- monoclinic HfO2, Si–W defect pair (Si_Hf–W_Hf), total spin moment of 2 μB in the -2 charge state and 1 μB in the -3 charge state, with a metastable structure in the -2 charge state: r2SCAN (remark: the pair isn't bound at some charges; one charge would lose its carrier to a band; from an extrapolated curve; such barriers missed their lab check, and real ones can be far lower) Marcus electron-capture barrier, q = -2 0.19 eV
- 4H-CSi, N–vacancy defect pair (N_C–V_Si), at the h site of C and the k site of Si, spin moment 2 μB in charge state -1 and 1 μB in charge state -2: HSE06 (remark: the carrier changes its orbital on the way; such barriers missed their lab check, and real ones can be far lower) Marcus electron-capture barrier, q = -1 0.20 eV